crystal; theory; rms Fermi velocity [×10⁶ m/s]; electron–phonon coupling-weighted log-average phonon energy ħω_log [meV]; root-mean-square phonon energy ħω_2 weighted by electron–phonon coupling [meV]; EPC constant λ × second moment of the phonon energy ⟨ω²⟩ [meV²]; energy below which phonons contribute 50% of the EPC constant λ [meV]; high-energy cut-off of the phonon spectrum [meV]
FeB-type YNi; r2SCAN; 0.38; 12; 14; 78; 13; 24